Mo₂ZrBa₃O₉ in C2, no. 5
functional: r2SCAN+U
calculated E_gap: 1.26 eV

HfSi6 in Cmcm
functional: r2SCAN meta-GGA
magnetic moment per atom: 0.00 Bohr magnetons per atom

CaCu3SnTc3O12 in Pmmn
functional: r2SCAN+U
remark: the magnetic order is undecided
magnetic moment per atom: 0.03 Bohr magnetons per atom

RuNaO₃ in Pnma, no. 62
functional: r2SCAN meta-GGA
modulus of rigidity (G): 98 GPa
Young modulus: 244 GPa

BaB₅O₇N in P2₁, no. 4
functional: Slack's formula on r2SCAN's elastic constants
lattice thermal conductivity at 300 K from the Slack model: 18.2 W/m-K

ZnMn₃Sr₂Ge₄ in P-4m2, no. 115
functional: r2SCAN meta-GGA
calculated density: 5.70 g/cc
formation energy ΔEcp relative to the most competing phases: 6 meV atom⁻¹
cohesive energy Ec: 3.52 eV atom⁻¹
DOS at EF: 0.34 per eV per atom

RhFe₂ in P-3m1, no. 164
functional: r2SCAN meta-GGA
magnetic moment per atom: 2.34 Bohr magnetons per atom

Hf2ZrNi9 in P-3m1
functional: DFT (PBEsol)
modulus of rigidity (G): 83 GPa
Young modulus: 219 GPa

Li3In2Se4F in Cmc21
functional: r2SCAN meta-GGA
magnetic moment per atom: 0.00 Bohr magnetons per atom

AgBI₄ in I-4, no. 82
functional: r2SCAN meta-GGA
modulus of rigidity (G): 6 GPa
Young modulus: 14 GPa

Ir₂O₃F in P2₁, no. 4
functional: r2SCAN meta-GGA
average volume per atom: 11.1 Å³ per atom

TiBaP₂ in I-42d, no. 122
functional: r2SCAN meta-GGA
average volume per atom: 27.8 Å³ per atom

WC-type MoN in P-6m2, no. 187
functional: r2SCAN meta-GGA
magnetic moment per atom: 0.00 Bohr magnetons per atom

CuHg3AlO5 in P21
functional: r2SCAN meta-GGA
average volume per atom: 14.8 Å³ per atom

Mg₃(BO₃)(CO₃)(OH) in P-1, no. 2
functional: HSE06 hybrid DFT
average volume per atom: 9.2 Å³ per atom

Ga₃Mn₂ in I4/mmm, no. 139
functional: r2SCAN meta-GGA
average volume per atom: 14.5 Å³ per atom

Cr₃Cs₂H₁₀ in C2/m, no. 12
functional: r2SCAN meta-GGA
average volume per atom: 14.2 Å³ per atom

InGe2 in P-3
functional: r2SCAN meta-GGA
calculated density: 5.68 g/cc
cohesive energy Ec: 3.36 eV atom⁻¹
DOS at EF: 0.23 per eV per atom

Zn₃Hg₂O₅ in Pc, no. 7
functional: r2SCAN+rVV10
magnetic moment per atom: 0.00 Bohr magnetons per atom

RuCrSbO₇ in P-1, no. 2
functional: r2SCAN+U+rVV10
heat of formation: -1.50 eV atom⁻¹

Al₃Mn₄Mo₂C₃ in Cmcm, no. 63
functional: r2SCAN meta-GGA
magnetic moment per atom: 0.00 Bohr magnetons per atom

Ga₃AgY₄ in P-1, no. 2
functional: r2SCAN meta-GGA
average volume per atom: 24.2 Å³ per atom

Ru₁₆TaSi₁₅ in Fm-3m, no. 225
functional: r2SCAN meta-GGA
ωp,min over all directions: 3.90 eV
free-carrier plasma frequency along the direction where it is highest: 3.90 eV
plasma frequency ωp along a: 3.90 eV
plasma frequency along the b axis: 3.90 eV
plasma frequency for light polarized along c: 3.90 eV
Fermi velocity (RMS average): 7.48 10⁵ m/s

ZnSr₂AsN in P2₁/m, no. 11
functional: r2SCAN meta-GGA
K0: 56 GPa